DFT results

a single Hf adatom on Au(111) was studied in transition-state theory on r2SCAN+rVV10 (remark: this method missed its lab check on barriers; the adatom is metastable, as it's lower once it enters or rearranges the surface; only a scale, as the barrier is under 3 kT), where its per-path rate constant for hopping in the lowest-barrier direction at 100 °C equals 2e+11 s⁻¹, its per-path rate constant for hopping in the lowest-barrier direction at 250 °C equals 4.3e+11 s⁻¹ and its per-path rate constant for hopping in the lowest-barrier direction at 400 °C equals 6.5e+11 s⁻¹.

Within HSE06 ΔSCF on r2SCAN+rVV10 geometries, an O atom (bonded to N of the surface) of reacted O3 (split into H2NO (with NH2 from the slab, with no bond to the surface) and O2 (on Si)) on α-cristobalite SiO2(101) with 4.9 NH2 per nm² (coverage 0.61 per nm²) (remark: not checked against measurements; one of several forms of this termination; the surface is metastable, as it has a lower form; other products may be lower; less sure, as electrons probably drifted into a level that the hole pulls down) is found to have an O 1s binding energy minus that of O bonded to O in gaseous O₃ of -3.75 eV.